Computed values

According to r2SCAN, MgPd2In in Cmcm has a mean atoms-in-molecules (AIM) basin volume for Mg of 5.6 Å3, a mean atoms-in-molecules (AIM) basin volume for Pd of 21.9 Å3 and a mean atoms-in-molecules (AIM) basin volume for In of 17.0 Å3.